First-principles data

* Ge4SeS3 [P-1, #2], interstitial As atom, ordered alloy: r²SCAN+rVV10 As–Ge nearest-neighbour bond length for charge +3 2.45 Å, As–S nearest-neighbour bond length for charge -1 2.18 Å